First-principles data

When B4HfNb2 (space group Immm) is calculated with r2SCAN, the volume per atom is 10.7 A^3/atom. We ran MACE-MPA-0 (machine-learned potential) on AgCuIn2Se2Te2 (space group C2) and found that its volume per atom is 30.1 A^3/atom. When Cs2CeBr6 (space group P-3m1) is calculated with SevenNet-l3i5 (machine-learned potential), the volume per atom is 41.5 A^3/atom. We ran r2SCAN on BaS2Te (space group P4mm) and found that its volume per atom is 28.5 A^3/atom. We ran PBEsol on MgRhZr (space group Pnma) and found that its volume per atom is 17.8 A^3/atom. We ran PET-OMat-S (machine-learned potential) on Pd4Si4Sr (space group I4/m) and found that its volume per atom is 18.2 A^3/atom. We ran PET-OMat-S (machine-learned potential) on Pb5S5SeSn (space group Pm) and found that its volume per atom is 27.3 A^3/atom. When Pd2PtSe3Te3 (space group P3m1) is calculated with r2SCAN, the volume per atom is 22.8 A^3/atom.